{"formula": "Au2In", "sg": "P63/mmc", "xc": "r²SCAN", "formation energy from the elements [eV per atom]": -0.1}
{"formula": "Ni₄MnPtFe₂", "sg": "P4/mmm", "xc": "LDA", "formation energy from the elements [eV per atom]": 0.0}
{"formula": "RuScBa₂O₆", "sg": "Fm-3m", "xc": "r²SCAN", "remark": "not the ground state", "formation energy from the elements [eV per atom]": -2.8}
{"formula": "CdIn₄S₃", "sg": "P2/c", "xc": "GGA-PBEsol", "formation energy from the elements [eV per atom]": -0.3}